Q: What does rev-vdW-DF2//r²SCAN+rVV10 give for the etch step (*Si)2(*SiF)Si• + NF3(g) → (*Si)2(*SiF)SiF + NF2(g) (the dangling bond taking F from NF3) on F/Si(100)-(2×1) with F-Si-Si-F dimers (1.18 nm² supercell) (remark: not checked against measurements)?
A: The adsorption energy of the pre-reaction complex (negative if exothermic) is -0.19 eV, the E(separated products) − E(separated reactants) is -2.91 eV, the reaction energy before product desorption (relative to isolated reactants) is -3.03 eV and the desorption energy E_des of the volatile product is 0.12 eV.